Calculated properties

With r2SCAN, we obtain for the (010) surface plane of Ge2Sb2Se5 (Cm, monoclinic) (11.2 Å film) a calculated smallest direct gap of 0.710 eV.

Calculations on a two-dimensional crystal of InAlS3 (Cm, monoclinic) (3 layers) with HSE06@PBE yield a calculated smallest direct gap of 2.458 eV.

With HSE06@PBE, we obtain for Ga3AlIn2N6 (P31m, trigonal) a calculated smallest direct gap of 2.395 eV.

With PBEsol, we obtain for a (101) film of PtS (about 9 Å thick) a calculated smallest direct gap of 0.611 eV.